Simulation summary

At the r2SCAN+rVV10 level, ferroelectric orthorhombic (Pca2_1) Hf₀.₅Zr₀.₅O₂(111) sandwiched between short-circuited Ir(111) electrodes (6 cation planes thick, ordered alloy, fcc Ir strained to fit the film, abrupt single-domain model, polarization counted from cubic fluorite, with 1/2 O removed and 1/2 N added for each outermost cation at its top interface, polarized toward the top interface, at the interface that the polarization points toward) (remark: not checked against measurements) shows a number of contacts per unit area between film Zr and electrode Ir atoms of 17.7 per nm², a closest Zr(film)···Ir(electrode) contact of 2.71 Å, an average Zr(film)–Ir(electrode) contact distance of 3.33 Å, a number of contacts per unit area between film Hf and electrode Ir atoms of 17.7 per nm², a closest Hf(film)···Ir(electrode) contact of 2.77 Å and an average Hf(film)–Ir(electrode) contact distance of 3.21 Å.

According to LAK on r2SCAN geometries, an O atom (bonded to 1 In and 3 Zn; 2.91 Å from the defect) at interstitial H (charge -1; as H on metal; nearest metals Zn at 1.6 Å, In at 2.0 Å, Zn at 2.7 Å, Zn at 2.8 Å and Zn at 3.1 Å) in amorphous In-Ga-Zn-O (In:Ga:Zn = 4:2:3) (remark: such values missed their lab check; a learned potential made the glass; usually not the lowest form at this charge; includes a lasting rearrangement of the glass) has a C_Q(¹⁷O) of 1.46 MHz.

According to RPBE ΔSCF on r2SCAN+rVV10 geometries, a surface Ta atom (bonded to 10 Ta, and to 2 C and Mo of the adsorbate; 0.1 Å above the adsorbate-free surface's top heavy atom) beside the adsorbed product of the step Mo(CO)6 → Mo(CO)5* + CO* on clean Ta(110) (coverage 0.81 per nm²) (remark: its lab check passed, but had no case like this; the product may have lower forms) has an E_B(Ta 4f7/2) (E_F = 0, calibrated to one experimental line) of 22.28 eV and a Ta 4f7/2 CLS relative to the substrate component of 0.71 eV.

According to optB88-vdW//rev-vdW-DF2, the reaction AlH3(N(CH3)3)* → AlH3* + N(CH3)3* on Al-terminated RuAl(100) precovered with 2.5 Me-amd per nm² (1.61 nm² cell, Me-amd: N,N'-dimethylacetamidinate) (remark: the same calculation in rev-vdW-DF2 missed its lab check on clean surfaces' barriers; only an estimate, as no saddle converged) has an activation barrier relative to the adsorbed reactant of 0.43 eV.

According to optB88-vdW//rev-vdW-DF2, the reaction Al(N(CH3)2)2(iPr-amd)* → Al(N(CH3)2)(iPr-amd)* + N(CH3)2* on Al/Cu-terminated θ-CuAl2(101) (iPr-amd: N,N'-diisopropylacetamidinate) (remark: this method puts whole depositions too far uphill) has a surface reaction energy ΔE, each adsorbate in its own cell of -0.59 eV.

At the PW6B95-D3(BJ)//ωB97X-D3(BJ) level, the gas-phase silylation WH2Cp2 + SiHCl3 → WH(SiCl3)Cp2 + H2 (remark: not checked against measurements) shows an enthalpy barrier at 298 K with respect to the free reactants on the singlet potential energy surface of 140.9 kJ mol⁻¹.

At the HISS level, an N vacancy plus H close to the interface between Si₃N₄ and a polar face of GaN (1.4 Å into the amorphous Si3N4 from interface 2, the N face, (000-1), of GaN against Si3N4) (remark: one site in one model; the passivant doesn't stay bonded at the defect; its depth differs with its charge; not checked against measurements) shows a binding energy with respect to free atomic hydrogen (positive if favorable) for a Fermi level at the GaN valence band edge of 6.35 eV and a H binding energy E_b (free-atom reference, positive if bound, E_F at GaN midgap) of 4.32 eV.

At the LAK on r2SCAN geometries level, an O atom (bonded to 4 Zn at 1.87 to 2.27 Å) in amorphous Ga-Zn oxide (Ga:Zn = 1:5) (defect-free, quenched sample 6) (remark: such values missed their lab check; a learned potential made the glass) shows a C_Q(¹⁷O) of -2.93 MHz.

At the HSE level, the Zr-Li pair (Zr_Ga–Li_Ga) in monoclinic gallium sesquioxide (charge 0, spin 1/2, on the Ga site with 4 O at a mean 1.84 Å and the Ga site with 6 O at a mean 2.00 Å, about C1 symmetry, nucleus: Ga with 6 O at 1.92 to 2.07 Å, 2.0 Å from the atom with the most spin) (remark: the isotropic part lacks core polarization) shows an A_iso(⁶⁹Ga) of -57.6 MHz and an axial hyperfine coupling constant b of ⁶⁹Ga (with A∥ = a + 2b) of -0.44 MHz.

At the HSE06 on r2SCAN geometries level, the recoil ejection of HfBr2 from the surface of reconstructed clean monoclinic HfO₂(001) after O → 2 Br replacement at a density of 2.8 per nm² (kick along the outward normal to the group HfBr2 as a whole with ligands that it shared with its neighbours, which has 3 Hf-O and 2 Br-Hf bonds to the surface and whose Hf lies 2.47 Å below the highest atom, 1.06 nm² cell at 0 K) (remark: not checked against measurements; may be of another electronic state than r2SCAN's) shows an energy to remove a neutral HfBr₂ fragment to infinity without any relaxation of 14.61 eV.

At the r2SCAN+rVV10 level, the removal of one surface atom as Mo(g) on initially unpassivated molybdenum (211) surface with bromine adsorbed to an areal density of 6.2 atoms/nm² (0.97 nm² cell) (remark: not checked against measurements; an upper bound; r2SCAN+rVV10's magnetism here may be an artefact) shows a removal energy of the most easily removed site found, with surface species providing any ligands of 6.78 eV.

According to HSE06 on r2SCAN geometries, an O atom (bonded to 3 Ga; 3.02 Å from the defect) at an O vacancy with one H 2.9 Å away (charge -1; as H on metal; the missing O was bonded to 3 Ga; the metals nearest to the vacant site are Ga at 1.6 Å, Ga at 1.6 Å, Ga at 2.1 Å, Ga at 3.4 Å and Ga at 3.4 Å) in non-crystalline Ga-Zn oxide of metal composition Ga:Zn = 5:1 (remark: such values missed their lab check; a learned potential made the glass; metals trap two of the electrons) has a C_Q(¹⁷O) of 4.98 MHz.